Calculated properties

Ge2NPO (Cc), (010) surface, 6.2 Å film by AM05 => electron affinity χ 4.11 eV
Ge2SSe (Pmn21), neutral S_Se, 32-atom supercell, elemental reference states by rev-vdW-DF2 => defect formation energy -0.28 eV
InGa2P2As (Imm2) by PET-MAD-S 1.6 (machine-learned potential) (remark: without LO-TO splitting) => highest optical phonon frequency at Γ 349 1/cm
cobalt nickel germanide CoNiGe2 (Pmc21), Li_Co, x_Li = 25% by DFT-LDA => lattice parameter a 3.279 Å, unit-cell parameter b 5.797 Å, c-axis length 5.354 Å, average distance from the impurity site to the 10 nearest atoms 2.553 Å, ΔV/V (per-atom volumes) 1.381 %
Ga4TeSe3 (P3m1), neutral Ga_Te, periodic cell with 32 atoms by rVV10 => average outward relaxation of the first-neighbor shell around the defect -0.217 Å, max. displacement of host atoms 0.265 Å
Al4SnSiO10 (Amm2) by DFT (PBEsol) => calculated Eg 3.72 eV
yttrium tantalum oxide YTaO4 (P21), (100) slab, 5.2 Å slab by SevenNet-0 (machine-learned potential) => E_surf 0.89 J m-2
Nb-W compound NbW (Cmmm), (010) slab, 6.8 Å slab by DFT (PBEsol) (remark: doubtful) => electronic density of states near the Fermi level (within about 0.2 eV) 0.950 states/eV per atom
HgGeBr6, 2D sheet by r2SCAN meta-GGA => electron affinity χ 5.32 eV
tungsten molybdenum silicide WMoSi4 (Cmmm), neutral V_Mo, 36-atom supercell, elemental reference states by AM05 (remark: doubtful: it includes the strain energy of another functional's geometry) => defect formation energy 4.01 eV
yttrium aluminum nitride YAl2N3 (P-3m1), (10-10) slab, 13.4 Å slab by HSEsol => IP 2.85 eV
Zr4PtZn (C2/m) by DFT (PBE) (remark: doubtful: it includes the strain energy of another functional's geometry) => E_f -0.44 eV per atom